Calculated properties

cobalt (Fm-3m), shear plane (111), shear direction [-1-12], remaining stresses zero; DFT (PBEsol) (remark: past the first instability in PBEsol); d_min(Co–Co) at peak stress (neighbor pairs of the unstrained lattice) 2.29 Å; largest separation of initially neighboring cobalt atoms at the highest stress reached 2.69 Å